| Formula | System | Method | Remark | Result |
|---|---|---|---|---|
| a-HfO₂ (6.7 OH/nm²) | reaction O-H* + Hf(MeCp)2Me(OMe) → O-Hf(MeCp)2(OMe)* + CH4 (Hf(MeCp)2Me(OMe) = methoxo(methyl)bis(methylcyclopentadienyl)hafnium) at a full inhibitor layer of ethanol (bound by EtOH + OH* → C2H5O* + H2O; 5.9 per nm²), in-plane cell area 1.19 nm², pressure of the gas 10 Pa | transition-state theory on optB88-vdW//r2SCAN+rVV10 | not checked against measurements; a higher saddle may lie on the way; a surface atom is drawn up, over an unknown barrier; an unconfirmed saddle; one patch of a glass that a learned potential made; with estimated vibrations | log10 of the forward rate constant from the adsorbed state (s⁻¹) at 250 °C -21.3 |
| a-Si₂N₂O with NH₂, OH and NH surface densities of 1.7, 3.4 and 3.4 nm⁻² | reaction O-[C3H9Si]* + Hf(NMe2)4 → O-Hf(NMe2)3* + [C3H9Si]NMe2 (Hf(NMe2)4 = tetrakis(dimethylamido)hafnium) at a full inhibitor layer of (dimethylamino)trimethylsilane (bound by SiMe3(NMe2) + H* → SiC3H9* + C2H7N; 2.5 per nm²), 1.18 nm² periodic slab model | r2SCAN+rVV10 | not checked against measurements; an unconfirmed saddle; its edge-sharing tetrahedra may be unusually reactive; one patch of a glass that a learned potential made; the slab has a lower form | ΔE‡ relative to the separated reactants 1.85 eV; E_a from the adsorbed state 2.54 eV |
| a-SiO₂ (4.1 OH/nm²) | reaction [C7H5O2]* + HfCl4 → Cl* + [C7H5O2]HfCl3 at a full inhibitor layer of benzoic acid (bound by PhCOOH + OH* → C7H5O2* + H2O; 3.4 per nm²), in-plane cell area 1.45 nm², pressure of the gas 10 Pa | transition-state theory on ωB97M-V//r2SCAN+rVV10 | not checked against measurements; one patch of a glass that a learned potential made; the slab has a lower form; with estimated vibrations | E_A (Arrhenius) for volatile product desorption at 250 °C 0.95 eV; base-10 logarithm of the product desorption rate constant in s⁻¹ at 250 °C 10.5 |
| clean TiN(100) surface | reaction [C2H3O2]* + Ru(cymene)(chd) → [C2H3O2]Ru(cymene)* + chd (Ru(cymene)(chd) = (1,3-cyclohexadiene)(p-cymene)ruthenium) at a full inhibitor layer of acetic acid (bound by AcOH → C2H3O2* + ½ H2; 5.6 per nm²), in-plane cell area 1.78 nm², pressure of the gas 10 Pa | transition-state theory on rev-vdW-DF2//r2SCAN+rVV10 | not checked against measurements; from a constrained structure, not a true saddle; its electronic state is in doubt; with estimated vibrations | activation energy of the reaction from the adsorbed state, from the local Arrhenius slope at 250 °C 5.19 eV; log10 of the forward rate constant from the adsorbed state (s⁻¹) at 250 °C -37.4; log10 of the reaction probability at 250 °C -52.6 |
| W(110)-(2×1)-O (0.5 ML, threefold hollow sites) | HfCl4 adsorbed on a full inhibitor layer of butanethiol (bound by BuSH → C4H9S* + ½ H2; 5.3 per nm²), less one molecule per cell,, 1.70 nm² periodic slab model | r2SCAN+rVV10 | the adsorbed precursor has a lower state, perhaps behind a barrier; the reference layer relaxed to a lower form | shortest distance from the molecule's Hf to an inhibitor's H 3.29 Å; precursor Hf height above the top non-hydrogen atom of the undisturbed layer 0.8 Å; Bader net charge of the adsorbate 0.01 e |
| amorphous MoO3 with 4.1 OH per nm² (a model of molybdenum's native oxide) | reaction [C6H6N]* + Ru(EtCp)2 → EtCp* + [C6H6N]Ru(EtCp) (Ru(EtCp)2 = bis(ethylcyclopentadienyl)ruthenium) at a full inhibitor layer of aniline (bound by aniline + OH* → C6H6N* + H2O; 2.7 per nm²), 1.46 nm² cell | optB88-vdW//r2SCAN+rVV10 | not checked against measurements; a structure isn't fully relaxed; from a constrained structure, not a true saddle; one patch of a glass that a learned potential made | ΔE‡ relative to the separated reactants 0.94 eV; E_a from the adsorbed state 2.22 eV |
| bare (111) face of copper | reaction Ru(EtCp)(dmpd) → C14H19Ru* + H* (by C-H scission; Ru(EtCp)(dmpd) = (2,4-dimethylpentadienyl)(ethylcyclopentadienyl)ruthenium) at a full inhibitor layer of 3-hexyne (bound by hexyne → C6H9* + ½ H2; 2.7 per nm²), 1.48 nm² periodic slab model | rev-vdW-DF2//r2SCAN+rVV10 | not checked against measurements; a product has no bond to the surface, and might desorb; the inhibitors move aside, over an unknown barrier | reaction energy with the products still adsorbed, referenced to the separated reactants 0.90 eV |
| Si₀.₅Ge₀.₅(100) with Si–Ge dimers each carrying OH on the Si and H on the Ge, the OH alternating sides along the row | reaction MoO2Cl2 → MoOCl2(H)* + O* (in which the surface's Si-Ge bond parts, with what it took from the surface in brackets, with further changes of bonds), in-plane cell area 1.22 nm², pressure of the gas 10 Pa | transition-state theory on r2SCAN+rVV10 | this method missed its lab check on sticking probabilities; a lower, reacted state exists; one random arrangement of the alloy; with estimated vibrations | log10 of the attempt frequency for reaction from the adsorbed state in s⁻¹ at 250 °C 12.2; log10 of the forward rate constant from the adsorbed state (s⁻¹) at 250 °C 3.2 |
| disordered RuO₂ layer on Ru(0001), with 3.8 OH per nm² (a model of ruthenium's native oxide) | MoCl5 adsorbed on a full inhibitor layer of butanethiol (bound by BuSH + OH* → C4H9S* + H2O; 3.8 per nm²), less one molecule per cell,, 1.57 nm² periodic slab model | r2SCAN+rVV10 | it binds more strongly between the inhibitors; one patch of a glass that a learned potential made; the adsorbed precursor is ionized, so this holds only at about one per cell; the reference layer relaxed to a lower form | shortest distance from the molecule's Cl to an inhibitor's S 3.37 Å; precursor Mo height above the top non-hydrogen atom of the undisturbed layer 1.4 Å; Bader net charge of the adsorbate -0.49 e |
| bare (110) face of molybdenum | H2 adsorbed on a full inhibitor layer of trimethoxy(phenyl)silane (bound by SiPh(OMe)3 → SiC9H13O3* + ½ H2; 1.3 per nm²), 1.54 nm² periodic slab model | transition-state theory on rev-vdW-DF2//r2SCAN+rVV10 | r2SCAN+rVV10 missed its lab check on layers' densities and losses | molecular desorption activation energy from the local Arrhenius slope at 250 °C 0.21 eV; log10[k_des,mol (s⁻¹)] at 150 °C 12.1; log10[k_des,mol (s⁻¹)] at 250 °C 12.6; log10[k_des,mol (s⁻¹)] at 350 °C 12.9; log10[k_des,mol (s⁻¹)] at 450 °C 13.1 |
| amorphous TiO2 with 4.1 OH per nm², carrying the product of O-H* + Ru(dmpd)2 → O-Ru(dmpd)* + Hdmpd | reaction Ru(dmpd)* + H2 → RuH(dmpd)* + H* (with that H on an atom that held the fragment), 1.46 nm² cell | optB88-vdW//r2SCAN+rVV10 | not checked against measurements; one patch of a glass that a learned potential made; the precursor's own reaction is doubtful | E_a from the adsorbed state 0.60 eV; ΔE‡ relative to the separated reactants 0.21 eV; reaction energy with the products still adsorbed, referenced to the separated reactants -0.53 eV |
| bare (0001) face of ruthenium | reaction Hf(NMe2)4 → Hf(NMe2)3* + NMe2* (Hf(NMe2)4 = tetrakis(dimethylamido)hafnium) at a full inhibitor layer of phenol (bound by phenol → C6H5O* + ½ H2; 2.5 per nm²), 1.57 nm² periodic slab model | rev-vdW-DF2//r2SCAN+rVV10 | not checked against measurements; from a constrained structure, not a true saddle; the inhibitors move aside, over an unknown barrier | ΔE‡ relative to the separated reactants 1.18 eV; E_a from the adsorbed state 1.93 eV; ΔE_TS, inhibited minus uninhibited surface, each at its best site 3.74 eV |
| Si(100)-(2×1), with one NH2 and one H on each dimer, and every NH2 on the same side of the row | HfCl4 adsorbed on a full inhibitor layer of butanethiol (bound by BuSH + NH2* → C4H9S* + NH3; 3.4 per nm²), 1.18 nm² cell | transition-state theory on r2SCAN+rVV10 | not checked against measurements; with estimated vibrations | molecular desorption activation energy from the local Arrhenius slope at 250 °C 0.83 eV; log10 of the prefactor of molecular desorption in s⁻¹ at 250 °C 17.0; log10[k_des,mol (s⁻¹)] at 150 °C 7.1; log10[k_des,mol (s⁻¹)] at 250 °C 9.0; log10[k_des,mol (s⁻¹)] at 350 °C 10.3 |
| amorphous Al2O3 with 7.2 OH per nm² | reaction O-H* + InCp → O-In* + CpH (InCp = (cyclopentadienyl)indium) at a full inhibitor layer of aniline (bound by aniline + OH* → C6H6N* + H2O; 4.5 per nm²), 1.11 nm² cell, gas at 10 Pa | transition-state theory on ωB97M-V//r2SCAN+rVV10 | not checked against measurements; one patch of a glass that a learned potential made; the slab has a lower form; with estimated vibrations | common logarithm of the net per-site reaction rate in s⁻¹ at 150 °C, competition from other reactions ignored -17.3; common logarithm of the net per-site reaction rate in s⁻¹ at 250 °C, competition from other reactions ignored -13.9; common logarithm of the net per-site reaction rate in s⁻¹ at 350 °C, competition from other reactions ignored -11.6 |
| amorphous WO3 with 4.1 OH per nm² (a model of tungsten's native oxide), carrying the product of O-H* + Ru(dmpd)2 → O-Ru(dmpd)* + Hdmpd | reaction Ru(dmpd)* + H2 → RuH* + Hdmpd, in-plane cell area 1.46 nm², pressure of the gas 10 Pa | transition-state theory on rev-vdW-DF2//r2SCAN+rVV10 | not checked against measurements; one patch of a glass that a learned potential made; the precursor's own reaction is doubtful | activation energy of the reaction from the adsorbed state, from the local Arrhenius slope at 250 °C 0.31 eV; log10 of the forward rate constant from the adsorbed state (s⁻¹) at 250 °C 9.7; log10 of the rate constant of the reverse reaction in s⁻¹ at 250 °C 12.0; base-10 logarithm of the per-site forward rate in s⁻¹ at 250 °C, assuming no reverse reaction 2.7 |
| amorphous Si₃N₄ film surface with NH₂ and NH site densities of 4.3 and 4.3 nm⁻², respectively | reaction N-H* + Ru(EtCp)2 → N-Ru(EtCp)* + EtCpH (Ru(EtCp)2 = bis(ethylcyclopentadienyl)ruthenium) at a full inhibitor layer of (3-aminopropyl)triethoxysilane (bound by APTES → SiC9H22NO3* + H*; 1.7 per nm²), less one molecule per cell,, in-plane cell area 1.16 nm², pressure of the gas 10 Pa | transition-state theory on rev-vdW-DF2//r2SCAN+rVV10 | not checked against measurements; an unconfirmed saddle; its edge-sharing tetrahedra may be unusually reactive; one patch of a glass that a learned potential made; the slab has a lower form; with estimated vibrations | activation energy of the reaction from the adsorbed state, from the local Arrhenius slope at 250 °C 2.33 eV; log10 of the forward rate constant from the adsorbed state (s⁻¹) at 250 °C -9.5; log10 of the rate constant of the reverse reaction in s⁻¹ at 250 °C 11.4; log10 of the reaction probability at 250 °C -19.4 |
| hydroxylated rutile SnO₂(110) with terminal and bridging OH at 4.7 and 4.7 per nm² respectively | reaction O-H* + RuO4 → O-RuO3(OH)*, 1.29 nm² periodic slab model | r2SCAN+rVV10 | sensitive to the slab's thickness | Bader charge of the reacting Ru atom at the transition state 2.48 e |
| bare (0001) face of cobalt | reaction C2H5O* → C2H5* + O* at a full inhibitor layer of ethanol (bound by EtOH → C2H5O* + ½ H2; 5.4 per nm²), 1.47 nm² periodic slab model | optB88-vdW//r2SCAN+rVV10 | r2SCAN+rVV10 missed its lab check on layers' densities and losses; the products may lie far above their lowest places | ΔE_r (products adsorbed on the surface) 0.39 eV |
| hexagonal-phase La₂O₃(0001) hydroxylated to 10.0 OH groups/nm² | reaction O-H* + HfCl4 → O-HfCl3* + HCl at a full inhibitor layer of butanethiol (bound by BuSH + OH* → C4H9S* + H2O; 5.8 per nm²), in-plane cell area 1.20 nm², pressure of the gas 10 Pa | transition-state theory on optB88-vdW//r2SCAN+rVV10 | not checked against measurements; a higher saddle may lie on the way; from a constrained structure, not a true saddle; other bonds change too; the slab has a lower form; the surface has many forms, and lower ones may exist; with estimated vibrations | common logarithm of the net per-site reaction rate in s⁻¹ at 150 °C, competition from other reactions ignored -22.4; common logarithm of the net per-site reaction rate in s⁻¹ at 250 °C, competition from other reactions ignored -18.2; common logarithm of the net per-site reaction rate in s⁻¹ at 350 °C, competition from other reactions ignored -15.3 |
| Cu2O(100) with 5.6 bridging OH per nm² (a model of copper's native oxide), carrying the product of Mo(C6H6)2 → C12H11Mo* + H* (by C-H scission) | H2 adsorbed, 1.43 nm² periodic slab model | transition-state theory on rev-vdW-DF2//r2SCAN+rVV10 | not checked against measurements; the precursor's own reaction is doubtful | log10[k_des,mol (s⁻¹)] at 350 °C 13.1; log10[k_des,mol (s⁻¹)] at 450 °C 13.1 |
| bare C54-phase TiSi₂(001) | reaction MoCl5 → MoCl4* + Cl* at a full inhibitor layer of bis(dimethylamino)dimethylsilane (bound by SiMe2(NMe2)2 → SiC4H12N* + C2H6N*; 1.3 per nm²), in-plane cell area 1.57 nm², pressure of the gas 10 Pa | transition-state theory on optB88-vdW//r2SCAN+rVV10 | not checked against measurements; from a constrained structure, not a true saddle; other bonds change too; the inhibitors move aside, over an unknown barrier; the product can fall back, so it assumes a further step that takes 1 s; the slab has a lower form; with estimated vibrations | common logarithm of the net per-site reaction rate in s⁻¹ at 250 °C, competition from other reactions ignored -1.0; common logarithm of the net per-site reaction rate in s⁻¹ at 400 °C, competition from other reactions ignored -0.4; common logarithm of the net per-site reaction rate in s⁻¹ at 550 °C, competition from other reactions ignored 0.1 |
| bare NiAl(110) vs. a-SiO₂, σ(OH) = 4.1 nm⁻² | initial uptake of tetrakis(ethylmethylamido)hafnium with no inhibitor, precursor pressure of 10 Pa | transition-state theory on r2SCAN+rVV10 (no better than guessing on published processes) | this method missed its lab check on sticking probabilities; first steps on ideal surfaces, not a film's selectivity; one patch of a glass that a learned potential made; the slab has a lower form; this approach missed its lab check on selectivity; uptake on NiAl(110) may be too high; uptake on SiO2 may be too high | log10(rate on NiAl(110) / rate on SiO₂) at 150 °C 0.0; log10(rate on NiAl(110) / rate on SiO₂) at 250 °C 0.0; log10(rate on NiAl(110) / rate on SiO₂) at 350 °C 0.0 |